First-principles data

Formula	Symmetry	Case	Functional	Remark	Result
NH₂/NH-terminated β-Si₃N₄(0001) (6.0 NH₂/nm², 6.0 NH/nm²)	-	etch step (*N)2(*NH)SiF + HCl(g) + NH3(g) → (*N)2SiClF···*NH2 + NH3(g) (HCl adding across the Si-N back bond (to *NH), with NH3 as the proton's relay), in-plane cell area of 1.50 nm²	HSE06-D3(BJ)//r2SCAN+rVV10 with a CCSD(T) cluster correction	r2SCAN+rVV10 missed its lab check on barriers; a higher saddle may lie on the way; the saddle covers only a later part of the step; the saddle covers only part of the step	Ea,rev (from an intermediate) 1.97 eV
Al3Nb	I4/mmm	Nb on Al's site, the 4d Al site, D022 structure	r2SCAN + defect scattering theory	not checked against measurements; only the initial slope, as a whole at.% may add far less; may not be converged with the cell's size	orientationally averaged specific residual resistivity (dilute limit) 93.4 μΩ cm per at.%; specific residual resistivity along the a axis (dilute limit) 89.2 μΩ cm per at.%; c-axis residual resistivity per atomic percent in the dilute limit 102 μΩ cm per at.%
interstitial O near the interfaces of the HfO₂/SiO₂ stack on Si(001)	-	6.5 Å into the Si from interface 1, the upper (001) face of Si against SiO2, bonded to 2 Si at charge 0, Fermi level at the VBM of Si, against O2 molecules	r²SCAN	one site in one model; not converged with the cell's size; not checked against measurements	formation energy (q = 0) -2.94 eV
reaction ring-C6* → chain-C6* on Al/Co-terminated CoAl(110)	-	chain-C6: a chain of bare carbon atoms, ring-C6: a ring of bare carbon atoms	r2SCAN+rVV10//rev-vdW-DF2	the same calculation in rev-vdW-DF2 missed its lab check; the slab's lower magnetic state isn't used	Ea from the adsorbed reactant 0.95 eV
a-InGaZnO₄	-	O atom (bonded to 1 In, 1 Ga and 1 Zn; 2.70 Å from the defect) at an O vacancy holding one H (charge +1; as H on metal; the missing O was bonded to 3 In and 1 Ga; nearest metals In at 1.9 Å, In at 2.1 Å, Ga at 2.4 Å, In at 2.4 Å and Ga at 3.3 Å)	LAK on r2SCAN geometries	such values missed their lab check; a learned potential made the glass; includes a lasting rearrangement of the glass; the sign means little, as η is near 1	electric quadrupole coupling constant C_Q of the O-17 nucleus 4.31 MHz
pre-reaction complex of the gas-phase ligand exchange TaF₅ + SiH₂I₂ → TaF₄I + SiH₂FI	-	spin multiplicity 1	PW6B95-D3(BJ)//ωB97X-D3(BJ)	not checked against measurements	enthalpy at 298 K with respect to the infinitely separated reactants -30.4 kJ mol⁻¹
the reaction N2H4* + I* → NH2NH* + HI* on Mo(321)	-	-	harmonic transition-state theory on optB88-vdW//rev-vdW-DF2	the same calculation in rev-vdW-DF2 missed its lab check on barriers	log10 of the forward rate constant in site⁻¹ s⁻¹ at 200 °C and unit coverages -3.7; log10 of the forward rate constant in site⁻¹ s⁻¹ at 300 °C and unit coverages -0.7; log10 of the forward rate constant in site⁻¹ s⁻¹ at 400 °C and unit coverages 1.3; common logarithm of the rate constant of the back reaction in s⁻¹ per site, at 300 °C and unit coverages 9.8
Pb-substituted rutile TiO₂ with interstitial hydrogen (8-f.u. supercell, 1 Pb_Ti, 2 H_i)	-	lowest-energy arrangement identified, zero stress, space group Cm (No. 8), axes of the ideal rutile cell with a ≤ b	r2SCAN+rVV10	not checked against measurements; undoped rutile TiO2 comes out much too soft; includes local shifts around the defects	polar displacement parallel to a averaged over titanium sites 0.004 Å; average polar shift of Ti in the b direction 0.015 Å; average polar shift of Ti in the c direction 0.000 Å; P_ion (formal charges) 2.6 μC/cm²
electron-attachment-induced cleavage of vapor-phase GeFBr into neutral GeBr and the atomic fluorine anion	-	-	PBE0-D3(BJ)//ωB97X-D3(BJ)	not checked against measurements	reaction threshold energy from thermochemistry at 0 K 2.02 eV
Si(100)-(2×1), with one NH2 and one H on each dimer, and every NH2 on the same side of the row	-	recoil ejection of Si(NH2) from the surface, one run with Si(NH₂) recoiling as a unit at an initial 8.5 eV along the outward normal, bound to the surface by 3 Si–Si bonds, its Si starting 2.25 Å below the uppermost atom, 1.18 nm² supercell at 0 K	r2SCAN molecular dynamics	-	normal translational energy of Si(NH₂) at t = 8.71 fs 7.51 eV; normal translational energy of Si(NH₂) at t = 17.71 fs 5.50 eV; normal translational energy of Si(NH₂) at t = 29.71 fs 3.27 eV; normal translational energy of Si(NH₂) at t = 44.71 fs 2.17 eV; normal translational energy of Si(NH₂) at t = 62.31 fs 1.67 eV; normal translational energy of Si(NH₂) at t = 82.21 fs 1.14 eV
gas-phase PH₃⁺ formation via e⁻ + HfCl₄(PH₃) → HfCl₄ + PH₃⁺ + 2e⁻	-	-	B2GP-PLYP-D3(BJ)//ωB97X-D3(BJ)	not checked against measurements	reaction threshold energy from thermochemistry at 0 K 10.20 eV
amorphous SiO₂ with a methylated surface, used as a model of SiOCH, having 2.8 Si-CH₃ and 1.4 OH per square nanometer	-	reaction [C8H17O3P]H* + Ru(EtCp)2 → [C8H17O3P]Ru(EtCp)* + EtCpH (Ru(EtCp)2 = bis(ethylcyclopentadienyl)ruthenium) at a full inhibitor layer of octylphosphonic acid (bound by OctPO3H2 + OH* → PC8H18O3* + H2O; 0.7 per nm²), A = 1.45 nm², P = 10 Pa	transition-state theory on ωB97M-V//r2SCAN+rVV10	not checked against measurements; an unconfirmed saddle; one patch of a glass that a learned potential made; the slab may have a lower form; with estimated vibrations	Arrhenius activation energy Ea with the adsorbed state as initial state, T = 250 °C 2.43 eV; log10 of the forward rate constant from the adsorbed state (s⁻¹) at 250 °C -10.2; lg(k_rev/s⁻¹), T = 250 °C 3.8; log10 of the one-way (forward) rate per site in s⁻¹ at 250 °C, with no reverse reaction -15.5
bare W(110)	-	reaction HBpin → B(pin)* + H* (HBpin = pinacolborane), 1.13 nm² cell	rev-vdW-DF2//r2SCAN+rVV10	not checked against measurements	energy change of reaction from isolated reactants to adsorbed products -2.02 eV
amorphous In-Ga-Zn oxide (In:Ga:Zn = 3:1:1)	-	O atom (bonded to 3 In; 3.20 Å from the defect) at interstitial H (charge -1; as a hydroxyl; nearest metals Ga at 2.3 Å, In at 2.5 Å, In at 2.5 Å, In at 2.8 Å and Ga at 2.9 Å)	HSE06 on r2SCAN geometries	such values missed their lab check; a learned potential made the glass; it may ionize in a larger cell; metals trap two of the electrons, and in HSE06 such forms are almost never as stable as charge +1; includes a lasting rearrangement of the glass	electric quadrupole coupling constant C_Q of the O-17 nucleus 5.76 MHz
aqueous conversion of [Sb(H2PO4)(OH)2(H2O)2] (roughly square pyramidal, singlet, ligand bound by 1 phosphoryl O, protonated at phosphoryl O ×2) to [Sb(H2PO4)(OH)2(H2O)] (seesaw, singlet, ligand bound by 1 phosphoryl O, protonated at phosphoryl O ×2)	-	balanced by liquid water; ligand, in any protonation state: phosphate	ωB97M-V/SMD//B3LYP-D4 with no outer waters	not checked against measurements	standard Gibbs energy change (ΔG°, 25 °C) -3.9 kJ mol⁻¹
isolated neutral Zn–In diatomic system	-	μ < 0 if In is δ−, lowest-energy electronic solution found	scalar-relativistic r2SCAN	-	dipole moment at a separation of 2.2 Å -0.25 D; dipole moment at a separation of 2.4 Å -0.23 D; dipole moment at a separation of 2.6 Å -0.19 D